ZnGa2O4(100) [Fd-3m] grown on Ba3In2O6(001) [I4/mmm] was studied in r²SCAN+rVV10, where its work of separation W_sep equals 1.53 J m-2, its shortest film–substrate distance equals 1.83 Å and its dipole potential step across the interface equals 1.81 eV.
a vertical ZrS2/WSeTe heterostructure of monolayers was studied in r²SCAN+rVV10 with HSE06 band edges (remark: unreliable, as it has next to no gap), where its conduction band offset E_c(top layer) − E_c(bottom layer) equals -1.318 eV.
Ge(110) [Fd-3m] on a Se(10-10) [P3121] substrate was studied in r²SCAN+rVV10 with HSE06 band edges, where its valence band offset E_v(film) − E_v(substrate) equals 0.38 eV and its conduction band offset E_c(film) − E_c(substrate) equals -0.52 eV.
Within r²SCAN+rVV10, a Ga(010)/bixbyite-type In2O3(110) stack (remark: this method failed its lab check) is found to have a work of separation W_sep of 1.66 J m-2, a W_adh (upper limit 2 × metal surface energy) of 1.66 J m-2 and a wetting angle θ of 75 °.
Within r²SCAN+rVV10, CdZnTe2(001) [P-4m2] [zincblende (100)] grown on Li2Se(110) [Fm-3m] is found to have a work of separation W_sep of 0.47 J m-2, a shortest film–substrate distance of 2.48 Å and a dipole potential step across the interface of 0.75 eV.
Within r²SCAN+rVV10, PbS(100) [Fm-3m] grown on AlAs(110) [F-43m] is found to have a work of separation W_sep of 0.62 J m-2, a shortest film–substrate distance of 2.29 Å and a dipole potential step across the interface of -1.52 eV.
Rh2Si on an InP(100) substrate was studied in r2SCAN meta-GGA, where its interface energy E_int equals 0.66 J m-2.
Within r²SCAN+rVV10, BAs(110) [F-43m] on a BeS(110) [F-43m] substrate is found to have a valence band offset E_v(film) − E_v(substrate) of 2.39 eV.
a Cr(110)/Ta2O5(111) stack was studied in r²SCAN+rVV10 with HSE06 band edges, where its n-type barrier height equals 0.73 eV.
Within r²SCAN+rVV10, B(01-12) [R-3m] grown on GeAsSe(001) [Pnna] is found to have a work of separation W_sep of 1.86 J m-2, a shortest film–substrate distance of 2.01 Å and a dipole potential step across the interface of -0.09 eV.
Within r²SCAN+rVV10 with HSE06 band edges, a CoGa(111) [Pm-3m] contact on CdS(10-10) [P63mc] (remark: this method failed a lab check: a barrier's change between two metals on one substrate) is found to have an n-type barrier height of 0.45 eV and a p-type barrier height of 1.74 eV.
TaN(100) [Fm-3m] grown on InSb(100) [F-43m] was studied in r²SCAN+rVV10 (remark: this method failed a lab check: work of separation), where its work of separation W_sep equals 1.11 J m-2.
R-3m Sr2NI(0001) on I4/mmm Ba2HfS4(110) was studied in r²SCAN+rVV10, where its work of separation W_sep equals 0.53 J m-2, its shortest film–substrate distance equals 3.00 Å and its dipole potential step across the interface equals 0.32 eV.
a largely disordered CaRu gate on a-ZrO2, with 4.5 O/nm² at the interface was studied in r²SCAN with HSE06 band edges (remark: a learned potential made the glass; doubtful), where its p-type barrier height equals 4.292 eV.
Within r2SCAN meta-GGA, PdH on GaN(000-1) is found to have an interface energy E_int of 0.44 J m-2.
Within r²SCAN+rVV10 with HSE06 band edges, I41/a ZrGeO4(001) on R-3 NiTiO3(10-11) is found to have a valence band offset E_v(film) − E_v(substrate) of -0.98 eV and a conduction band offset E_c(film) − E_c(substrate) of 0.68 eV.
Within r²SCAN+rVV10, F-43m AlP(111)A on Fm-3m Mg2Ge(111) is found to have a work of separation W_sep of 1.32 J m-2, a shortest film–substrate distance of 2.59 Å and a dipole potential step across the interface of 1.00 eV.
Within r²SCAN with HSE06 band edges, TiSi2 on a 6H-SiC(000-1) substrate (remark: this method failed its lab check) is found to have an n-type barrier height of 1.37 eV and a p-type barrier height of 1.54 eV.
Within HSE06 + spin-orbit coupling, the junction between Al0.0625In0.9375As and InP grown on InP(110) is found to have a conduction band offset E_c(second layer) − E_c(first layer) of 0.302 eV, a valence band offset E_v(first layer) − E_v(second layer) of 0.587 eV, a calculated bandgap of the first layer of 0.496 eV and a calculated bandgap of the second layer of 1.384 eV.
a Zr3Os gate on a-HfSiO4 was studied in r2SCAN meta-GGA (remark: a learned potential made the glass; this method failed a lab check: effective work function on HfO₂), where its effective work function equals 3.984 eV.
Within r²SCAN+rVV10 with HSE06 band edges, a BaAg5(10-10) [P6/mmm] contact on GaSb(110) [F-43m] (remark: this method failed a lab check: a barrier's change between two metals on one substrate) is found to have an n-type barrier height of 0.58 eV and a p-type barrier height of 0.03 eV.
LaLuO3/PbZrO3 on LaLuO3(001) was studied in a dielectric-dependent hybrid + spin-orbit coupling, where its valence band offset E_v(first layer) − E_v(second layer) equals -0.414 eV, its calculated bandgap of the first layer equals 6.562 eV and its calculated bandgap of the second layer equals 3.119 eV.
Within r²SCAN+rVV10, Pd4S(100) [P-421c] grown on Pt2B(0001) [P63/mmc] is found to have a work of separation W_sep of 3.65 J m-2, a shortest film–substrate distance of 2.73 Å and a contact potential difference Φ(film) − Φ(substrate) of -0.48 eV.
Within r²SCAN+rVV10, IrO2(101) [P42/mnm] grown on MgGeAs2(101) [I-42d] (remark: this method failed a lab check: work of separation) is found to have a work of separation W_sep of 2.00 J m-2.
Within r²SCAN+rVV10, Si(100) [Fd-3m] grown on SiO2(101) [P43212] is found to have a shortest film–substrate distance of 1.66 Å.
Within r²SCAN+rVV10, Pnma CoB(001) on P41212 SiO2(001) is found to have a shortest film–substrate distance of 1.39 Å.
a Ta(100) [Im-3m] contact on BaGeF6(10-10) [R-3m] was studied in r²SCAN+rVV10 with HSE06 band edges (remark: this method failed a lab check: a barrier's change between two metals on one substrate), where its n-type barrier height equals 1.92 eV and its p-type barrier height equals 6.64 eV.
Within r²SCAN+rVV10 with HSE06 band edges, a Pt(111)/rutile-type GeO2(100) stack is found to have an n-type barrier height of 0.07 eV.
Within r²SCAN+rVV10, MgF2(100) [P42/mnm] grown on Gd2O3(110) [Ia-3] is found to have a work of separation W_sep of 1.12 J m-2, a shortest film–substrate distance of 1.91 Å and a dipole potential step across the interface of 1.98 eV.
Within r²SCAN+rVV10 with HSE06 band edges, KLaS2(10-14) [R-3m] on an As2Te3(001) [C2/m] substrate is found to have a valence band offset E_v(film) − E_v(substrate) of -1.22 eV and a conduction band offset E_c(film) − E_c(substrate) of 1.56 eV.
Within r²SCAN+rVV10, Sr3SiO5(101) [P4/ncc] grown on SnO2(110) [P42/mnm] is found to have a work of separation W_sep of 1.69 J m-2, a shortest film–substrate distance of 1.96 Å and a dipole potential step across the interface of -1.85 eV.
the junction between BaSn0.25Zr0.75O3 and BaSnO3 grown on BaSnO3(001) was studied in a dielectric-dependent hybrid + spin-orbit coupling, where its valence band offset E_v(first layer) − E_v(second layer) equals 0.049 eV, its calculated bandgap of the first layer equals 5.684 eV and its calculated bandgap of the second layer equals 3.031 eV.